## methylated amorphous SiO2 with 2.8 Si-CH3/nm² and 1.4 OH/nm² (model of SiOCH), reaction O-H* + Hf(MeCp)2Me2 → O-Hf(MeCp)2Me* + CH4 (Hf(MeCp)2Me2 = dimethylbis(methylcyclopentadienyl)hafnium), slab cell with a surface area of 1.45 nm²
HSE06-D3(BJ)//r2SCAN+rVV10 results
remark: r2SCAN+rVV10 missed its lab check on barriers; one patch of a glass that a learned potential made; the slab may have a lower form
reaction barrier from the adsorbed state: 0.49 eV
ΔE‡ relative to the separated reactants: -0.46 eV